{"compound": "Mo(NMe2)4 adsorbed on TiN(111), with a full layer of O in the places of the next N", "system": "coverage 1.08 per nm², intact", "method": "rev-vdW-DF2", "remark": "an idealized termination; a bond of the surface opens", "shortest bond from adsorbate N to surface Ti [Å]": 2.07}